Compound & System & Method & Remark & Result \\
\hline
amorphous In-Ga-Zn oxide (In:Ga:Zn = 2:1:1) & In atom (neighbours O at 2.14, 2.14, 2.24, 2.27, 2.32 and 2.56 Å; nearest metal Ga at 3.10 Å; 1.98 Å from the defect) at an O vacancy (charge +2; the missing O was bonded to 1 In and 2 Ga; nearest metals In at 2.0 Å, Ga at 2.6 Å, Ga at 2.7 Å, Zn at 3.1 Å and Zn at 3.3 Å) & LAK ΔSCF on r2SCAN geometries & not checked against measurements; a learned potential made the glass; without the cell's charged background, about 0.2 eV higher per unit of positive charge & In 3d XPS binding energy shift vs. the mean over In atoms in the defect-free film 0.72 eV \\
a-InGaZnO4 (cooling rate 3 K/ps) & In atom (neighbours O at 2.01, 2.03, 2.05 and 2.14 Å; nearest metal Zn at 2.86 Å; 2.47 Å from the defect) at an O vacancy (charge +2; the missing O was bonded to 1 In, 1 Ga and 2 Zn; nearest metals Zn at 2.1 Å, Zn at 2.3 Å, In at 2.5 Å, Zn at 3.0 Å and Ga at 3.1 Å) & LAK ΔSCF on r2SCAN geometries & not checked against measurements; a learned potential made the glass; includes a lasting rearrangement of the glass; without the cell's charged background, about 0.2 eV higher per unit of positive charge & In 3d XPS binding energy shift vs. the mean over In atoms in the defect-free film 0.33 eV \\
amorphous In-Ga-Zn oxide (In:Ga:Zn = 5:1:3) & In atom (neighbours O at 2.15, 2.21, 2.22, 2.34 and 2.48 Å; H at 1.86 Å; nearest metal Zn at 3.12 Å; 1.86 Å from the defect) at an O vacancy holding one H (charge +1; as H on metal; the missing O was bonded to 3 In and 1 Zn; nearest metals In at 2.0 Å, In at 2.2 Å, Zn at 2.2 Å, In at 2.7 Å and In at 3.5 Å) & LAK ΔSCF on r2SCAN geometries & not checked against measurements; a learned potential made the glass; without the cell's charged background, about 0.2 eV higher per unit of positive charge & In 3d XPS binding energy shift vs. the mean over In atoms in the defect-free film 0.37 eV \\
amorphous multicomponent oxide with In, Ga and Zn cations in a mole ratio of 10:1:1 & In atom (with a share of the trapped electrons; neighbours O at 2.14, 2.18, 2.39 and 2.49 Å; nearest metal In at 3.20 Å; 1.79 Å from the defect) at an O vacancy (charge 0; the missing O was bonded to 3 In; nearest metals In at 1.8 Å, In at 1.8 Å, In at 3.0 Å, In at 3.2 Å and In at 3.5 Å) & LAK ΔSCF on r2SCAN geometries & not checked against measurements; a learned potential made the glass & In 3d XPS binding energy shift vs. the mean over In atoms in the defect-free film -0.38 eV \\
amorphous In-Ga-Zn oxide (In:Ga:Zn = 2:1:3) & In atom (with a share of the trapped electrons; neighbours O at 2.07, 2.19, 2.24 and 2.34 Å; nearest metal In at 2.98 Å; 3.42 Å from the defect) at an O vacancy holding one H (charge -1; as H on metal; the missing O was bonded to 2 In and 1 Zn; nearest metals Zn at 1.8 Å, In at 2.1 Å, In at 2.3 Å, In at 3.3 Å and In at 3.4 Å) & HSE06 ΔSCF on r2SCAN geometries & not checked against measurements; a learned potential made the glass; metals trap two of the electrons, and in HSE06 such forms are almost never as stable as charge +1; includes a lasting rearrangement of the glass; without the cell's charged background, about 0.2 eV higher per unit of positive charge & In 3d XPS binding energy shift vs. the mean over In atoms in the defect-free film -0.37 eV \\
amorphous multicomponent oxide with In, Ga and Zn cations in a mole ratio of 1:1:4 & In atom (neighbours O at 2.15, 2.18, 2.19, 2.26 and 2.43 Å; H at 1.77 Å; nearest metal Zn at 3.10 Å; 1.77 Å from the defect) at interstitial H (charge -1; as H on metal; nearest metals In at 1.8 Å, Ga at 2.4 Å, Zn at 2.6 Å, Zn at 2.7 Å and Ga at 3.3 Å) & HSE06 ΔSCF on r2SCAN geometries & not checked against measurements; a learned potential made the glass; usually not the lowest form at this charge; without the cell's charged background, about 0.2 eV higher per unit of positive charge & In 3d XPS binding energy shift vs. the mean over In atoms in the defect-free film -0.28 eV \\
amorphous In-Ga mixed oxide with a molar In-to-Ga ratio of 1:1 & In atom (neighbours O at 2.05, 2.09, 2.16, 2.22 and 2.23 Å; nearest metal In at 3.29 Å; 1.92 Å from the defect) at an O vacancy (charge +2; the missing O was bonded to 3 In; nearest metals In at 1.9 Å, In at 2.3 Å, In at 2.4 Å, In at 3.1 Å and Ga at 3.2 Å) & HSE06 ΔSCF on r2SCAN geometries & not checked against measurements; a learned potential made the glass; without the cell's charged background, about 0.2 eV higher per unit of positive charge & In 3d XPS binding energy shift vs. the mean over In atoms in the defect-free film 0.17 eV \\
Al2O3 on the As-terminated In0.5Ga0.5As(001) surface & In atom (bonded to 1 O at 2.25 Å and 3 As at 2.59 to 2.65 Å; bonded to the added O; 5.5 Å into the In0.5Ga0.5As from the interface) at O on As's site with added H (charge 0; 4.4 Å into the In0.5Ga0.5As from the interface) in a stack & PBEsol ΔSCF on HSE06 geometries & atoms' shifts narrowly missed their lab check; one small model of the interface; the alloy is an ordered stand-in & In 3d binding energy shift referenced to the average in the interior of defect-free In0.5Ga0.5As 0.29 eV; In 3d core-level shift in the initial-state approximation, relative to the average for atoms inside the In0.5Ga0.5As in the absence of the defect 0.17 eV; final-state contribution to the In 3d binding-energy shift relative to the mean line inside defect-free In0.5Ga0.5As 0.12 eV \\
bixbyite In2O3 & Cd dopant on an In site, charge -1, on the In site with 6 O at 2.13 to 2.23 Å, atom: In with 6 O at 2.14 to 2.20 Å, 3.4 Å from the defect & r2SCAN ΔSCF & such values missed their lab check, which had only other elements & In 3d binding energy shift with respect to the corresponding site in the pristine bulk -0.43 eV; In 3d core-level shift with respect to the site-averaged pristine bulk value -0.47 eV; initial-state In 3d binding-energy shift with respect to the corresponding site in the pristine crystal -0.43 eV; final-state relaxation contribution to the In 3d BE shift from the perfect-lattice value at the same site 0.00 eV \\
amorphous In-Ga oxide (In:Ga = 1:2) & In atom (with a share of the trapped electrons; neighbours O at 2.10, 2.17, 2.18, 2.23 and 2.38 Å; nearest metal Ga at 3.06 Å; 2.55 Å from the defect) at interstitial H (charge -1; as a hydroxyl; nearest metals Ga at 2.5 Å, In at 2.6 Å, Ga at 2.7 Å, In at 2.7 Å and In at 3.5 Å) & HSE06 ΔSCF on r2SCAN geometries & not checked against measurements; a learned potential made the glass; metals trap two of the electrons, and in HSE06 such forms are almost never as stable as charge +1; includes a lasting rearrangement of the glass; without the cell's charged background, about 0.2 eV higher per unit of positive charge & In 3d XPS binding energy shift vs. the mean over In atoms in the defect-free film -0.38 eV \\
amorphous multicomponent oxide with In, Ga and Zn cations in a mole ratio of 1:3:2 & In atom (neighbours O at 2.11, 2.12, 2.15 and 2.19 Å; H at 1.80 Å; nearest metal Zn at 3.00 Å; 1.8 Å from the defect) at interstitial H (charge -1; as H on metal; nearest metals In at 1.8 Å, Zn at 2.0 Å, In at 2.8 Å, Ga at 2.9 Å and Zn at 3.2 Å) & LAK ΔSCF on r2SCAN geometries & not checked against measurements; a learned potential made the glass; usually not the lowest form at this charge; without the cell's charged background, about 0.2 eV higher per unit of positive charge & In 3d XPS binding energy shift vs. the mean over In atoms in the defect-free film -0.21 eV \\
amorphous In-Ga mixed oxide with a molar In-to-Ga ratio of 3:1 & In atom (with a share of the trapped electrons; neighbours O at 2.11, 2.12 and 2.13 Å; nearest metal Ga at 2.59 Å; 3.33 Å from the defect) at interstitial H (charge -1; as a hydroxyl; nearest metals Ga at 2.5 Å, In at 2.6 Å, In at 2.9 Å, Ga at 3.0 Å and In at 3.1 Å) & HSE06 ΔSCF on r2SCAN geometries & not checked against measurements; a learned potential made the glass; metals trap two of the electrons, and in HSE06 such forms are almost never as stable as charge +1; without the cell's charged background, about 0.2 eV higher per unit of positive charge & In 3d XPS binding energy shift vs. the mean over In atoms in the defect-free film -0.34 eV \\
amorphous In-Zn mixed oxide with a molar In-to-Zn ratio of 1:1 & metal with a share of the trapped electrons at interstitial H (charge -1; with two electrons trapped on metals) & HSE06 ΔSCF on r2SCAN geometries & not checked against measurements; a learned potential made the glass; without the cell's charged background, about 0.2 eV higher per unit of positive charge; most sites may ionize in a larger cell; some sites aren't minima in HSE06; most sites include a lasting rearrangement of the glass; most sites are probably less stable than at charge +1 & mean In 3d core-level binding-energy shift over 21 In sites (relative to the In mean in the defect-free film) -0.39 eV; minimum In 3d core-level binding-energy shift over 21 In sites (relative to the In mean in the defect-free film) -1.05 eV; highest indium 3d binding-energy shift among the 21 sites occupied by indium, with that element's mean in the defect-free film taken as zero -0.06 eV; ΔEB(In 3d) relative to the In average in the defect-free film (mean of the 6 sites coordinated to 3 O) -0.30 eV; ΔEB(In 3d) relative to the In average in the defect-free film (mean of the 10 sites coordinated to 4 O) -0.42 eV; ΔEB(In 3d) relative to the In average in the defect-free film (mean of the 5 sites coordinated to 5 O) -0.42 eV \\
amorphous In-Zn mixed oxide with a molar In-to-Zn ratio of 1:5 & In atom (with a share of the trapped electrons; neighbours O at 2.20, 2.20, 2.25 and 2.46 Å; nearest metal Zn at 2.85 Å; 3.07 Å from the defect) at interstitial H (charge -1; as a hydroxyl; nearest metals Zn at 2.3 Å, Zn at 2.4 Å, Zn at 2.4 Å, Zn at 2.5 Å and In at 2.8 Å) & LAK ΔSCF on r2SCAN geometries & not checked against measurements; a learned potential made the glass; it may ionize in a larger cell; metals trap two of the electrons, and in HSE06 such forms are almost never as stable as charge +1; without the cell's charged background, about 0.2 eV higher per unit of positive charge & In 3d XPS binding energy shift vs. the mean over In atoms in the defect-free film -0.41 eV \\
amorphous In-Ga-Zn oxide (In:Ga:Zn = 2:1:2) & In atom (neighbours O at 2.14, 2.16, 2.16, 2.23 and 2.27 Å; H at 1.92 Å; nearest metal Zn at 3.08 Å; 1.92 Å from the defect) at an O vacancy holding one H (charge -1; as H on metal; the missing O was bonded to 2 In and 2 Zn; nearest metals Zn at 2.0 Å, In at 2.1 Å, In at 2.3 Å, Zn at 2.4 Å and Ga at 2.7 Å) & LAK ΔSCF on r2SCAN geometries & not checked against measurements; a learned potential made the glass; it may ionize in a larger cell; metals trap two of the electrons, and in HSE06 such forms are almost never as stable as charge +1; without the cell's charged background, about 0.2 eV higher per unit of positive charge & In 3d XPS binding energy shift vs. the mean over In atoms in the defect-free film 0.21 eV \\
amorphous In-Ga-Zn oxide (In:Ga:Zn = 4:1:1) & In atom (with a share of the trapped electrons; neighbours O at 2.25, 2.25, 2.30 and 2.39 Å; nearest metal In at 3.01 Å; 3.86 Å from the defect) at interstitial H (charge -1; as a hydroxyl; nearest metals Ga at 2.5 Å, Zn at 2.7 Å, In at 2.7 Å, Zn at 3.1 Å and In at 3.2 Å) & HSE06 ΔSCF on r2SCAN geometries & not checked against measurements; a learned potential made the glass; it may ionize in a larger cell; metals trap two of the electrons, and in HSE06 such forms are almost never as stable as charge +1; without the cell's charged background, about 0.2 eV higher per unit of positive charge & In 3d XPS binding energy shift vs. the mean over In atoms in the defect-free film -0.44 eV \\
amorphous In-Ga mixed oxide with a molar In-to-Ga ratio of 2:1 & In atom (neighbours O at 2.05, 2.17, 2.19, 2.21 and 2.37 Å; H at 1.89 Å; nearest metal Ga at 3.11 Å; 1.89 Å from the defect) at an O vacancy holding two H (charge +2; as one H on metal and a hydroxyl; the missing O was bonded to 3 In and 1 Ga; nearest metals In at 2.1 Å, Ga at 2.1 Å, In at 2.4 Å, In at 2.6 Å and In at 3.3 Å) & r2SCAN ΔSCF & not checked against measurements; a learned potential made the glass; without the cell's charged background, about 0.2 eV higher per unit of positive charge & In 3d XPS binding energy shift vs. the mean over In atoms in the defect-free film 0.14 eV \\